Computed values

We ran DFT (r2SCAN) on an O atom (neighbours Ga at 1.84 Å (which has 4 O), Ga at 1.86 Å (5 O), In at 2.16 Å (5 O); 2.59 Å from the defect) at interstitial H (charge -1; as H on metal; nearest metals Zn at 1.7 Å, In at 1.9 Å, Zn at 2.7 Å, In at 2.9 Å and Ga at 3.3 Å) in amorphous InGaZnO4 (remark: not checked against measurements; a learned potential made the glass; usually not the lowest form at this charge; includes a lasting rearrangement of the glass; without the cell's charged background, about 0.2 eV higher per unit of positive charge; with the core hole its sign may differ) and found that its initial-state oxygen 1s core-electron binding energy minus its mean value in the film without defects is 0.33 eV and its initial-state oxygen 1s core-electron binding energy minus that of the same atom without the defect is -0.28 eV.